With DFT-r2SCAN, we obtain for the Σ27 (115)[1-10] symmetric tilt GB in fcc Cu containing Zn (Cu-site substitution, solute areal density 3.01 nm⁻²) (remark: may depend on the cell's size) a minimum Zn–Zn separation of 2.53 Å, a minimum Zn-Cu distance of 2.57 Å, a zinc solute charge by Bader partitioning of 0.21 e and a GB expansion along the plane normal, referenced to the clean GB of 0.05 Å.